Simulation summary

monoclinic Cu2CdGeTe2S2 in C2; Boltzmann equation in r²SCAN+rVV10; coherence fraction κC/(κP + κC) at room temperature from r2SCAN BTE calculations 2.00 %; r2SCAN Boltzmann-transport lattice thermal conductivity anisotropy (highest/lowest direction) at room temperature 1.13; smallest eigenvalue of the κL tensor at room temperature (r2SCAN-BTE) 3.51 W m-1 K-1; r2SCAN Boltzmann-equation mean phonon linewidth relative to frequency at room temperature 2.10 %; orientation-averaged phonon thermal conductivity at room temperature from r²SCAN Boltzmann transport calculations 3.79 W m-1 K-1